Formula, Symmetry, Theory, net magnetization [μ_B/atom]
Y₂Ni₂PbBi, #115, DFT-r2SCAN, 0.00
Tl₂CuAlF₆, #225, DFT-r2SCAN, 0.00
BaCaPt, #216, DFT-PBE, 0.00
PbHg₃Si₂F₁₈, #147, HSE06+D3, 0.00
BaNi₂Si₂, #63, r²SCAN+rVV10, 0.00
OsZn₄, #164, DFT-PBEsol, 0.00
LaSnTe₃, #129, r²SCAN+rVV10, 0.00
ZnAlAsSe, #160, r²SCAN+rVV10, 0.00